Crystal; Case; Theory; Remark; Result
the reaction RuCl2(CO)3* → RuCl2(CO)2* + CO* on Ru(0001) precovered with 13.8 Al per nm²; 1.02 nm² cell; harmonic transition-state theory on r2SCAN+rVV10//rev-vdW-DF2; "the same calculation in rev-vdW-DF2 missed its lab check on clean surfaces' barriers; the surface itself rearranges; only an estimate, as no saddle converged; may be too fast, as any rise to the separated fragments isn't counted"; log10 of the reactive uptake coefficient per gas-surface collision at T = 300 °C 0.0
the reaction Cu(hfac)(vtms)* → Cu(CF3C(O)CC(CF3)O)(vtms)* + H* on Al-terminated θ-CuAl2(001) precovered with 21.9 Cu per nm²; 1.83 nm² cell, hfac: hexafluoroacetylacetonate, vtms: vinyltrimethylsilane, SiC5H12; harmonic transition-state theory on r2SCAN+rVV10//rev-vdW-DF2; "the same calculation in rev-vdW-DF2 missed its lab check on clean surfaces' barriers; the surface itself rearranges; counts from the reactant's rearranged layer; the top may be too high, as its layer is in a higher form than the reactant's; the layer is metastable; may be too fast, as any rise to the separated fragments isn't counted"; log10 of the reactive uptake coefficient per gas-surface collision at T = 300 °C 0.0
reaction Rh(C2H4)2(acac)* → Rh(C2H4)2* + acac* on Rh(211) precovered with 5.6 Al per nm²; 1.78 nm² cell, acac: acetylacetonate; harmonic transition-state theory on r2SCAN+rVV10//rev-vdW-DF2; "the same calculation in rev-vdW-DF2 missed its lab check on clean surfaces' barriers; the slab's lower magnetic state isn't used; may be too fast, as any rise to the separated fragments isn't counted"; log10 of the reactive uptake coefficient per gas-surface collision at T = 300 °C 0.0
splitting of Mo(CO)₆* into Mo(CO)₅* and CO* on the (321) face of molybdenum with preadsorbed oxygen at 10.8 × 10¹⁴ cm⁻²; supercell area of 1.67 nm²; harmonic transition-state theory on RPBE//rev-vdW-DF2; "the layer rearranges into a higher form than its reference, and a lower one may exist; any barrier to entering the layer is left out; may be too fast, as any rise to the separated fragments isn't counted"; log10 of the unblocked reaction probability per gas-surface encounter at 300 °C (no blocking by the layer) -32.6